Simulation summary

HSE06 predicts that nitrogen vacancy (V_N) in the vicinity of the Si4O5N2/Si(001) interface (0.4 Å into the amorphous Si4O5N2 from interface 1, at a site bonded to 3 Si) (remark: one site in one model; one charge is only metastable; this method missed its lab check; includes rebonding) has a total mass-weighted displacement, 0/-1 of 12.1 amu^½ Å.
HISS predicts that Si-site Mo in 4H-SiC (P63mc, no. 186) (on the quasi-cubic site of Si, net spin 0 μB at charge +2 and 1 μB at charge +1) has an offset ΔQ of the potential energy curve minima for charge states +2 and +1 of 0.63 amu^½ Å and a largest atomic displacement between the +2 and +1 charge states of 0.05 Å.
HSE06 predicts that Mn on Ga's site next to a vacancy of Ga in wurtzite GaN (P63mc) (net spin 4 μB at charge +1 and 5 μB at charge 0) (remark: the spin is unsure) has an offset ΔQ of the potential energy curve minima for charge states +1 and 0 of 1.33 amu^½ Å and a largest atomic displacement between the +1 and 0 charge states of 0.13 Å.
HSE06 predicts that nitrogen vacancy (V_N) in the vicinity of the Si3N4/Si(001) interface (3.2 Å into the amorphous Si3N4 from interface 1, at a site bonded to 3 Si) (remark: one site in one model; a metastable level; this method missed its lab check) has a total mass-weighted displacement, +1/0 of 2.5 amu^½ Å.
DD-r²SCAN gives a H–H defect pair (H_i–H_i) in baddeleyite-type HfO2 (net spin 1 μB at charge -1 and 0 μB at charge -2, in a metastable form at charge -1) (remark: one charge is never the lowest (negative U); it has rearranged away from the named sites; the pair isn't bound at some charges) an offset ΔQ of the potential energy curve minima for charge states -1 and -2 of 3.68 amu^½ Å and a largest atomic displacement between the -1 and -2 charge states of 0.53 Å.
HSE06 gives In-site Au in cubic InP (F-43m, no. 216) (net spin 3 μB at charge +1 and 2 μB at charge 0) (remark: the spin is unsure) an offset ΔQ of the potential energy curve minima for charge states +1 and 0 of 2.97 amu^½ Å and a largest atomic displacement between the +1 and 0 charge states of 0.13 Å.
HSE06 gives a vacancy–N defect pair (Va_O–N_O) in InGaZnO4 (P2/m, no. 10) (with its cations ordered, on the O site with 2 Ga + 2 Zn neighbours at a mean 1.99 Å and the O site with 2 Ga + 2 Zn neighbours at a mean 2.03 Å, net spin 1 μB at charge 0 and 0 μB at charge -1) (remark: one charge is never the lowest (negative U)) an offset ΔQ of the potential energy curve minima for charge states 0 and -1 of 4.28 amu^½ Å and a largest atomic displacement between the 0 and -1 charge states of 0.32 Å.
HISS gives Si-site Pt in α-quartz SiO2 (P3221, no. 154) (net spin 1 μB at charge -3 and 0 μB at charge -4) (remark: one charge is never the lowest (negative U); an unsure charge correction) an offset ΔQ of the potential energy curve minima for charge states -3 and -4 of 4.63 amu^½ Å and a largest atomic displacement between the -3 and -4 charge states of 0.66 Å.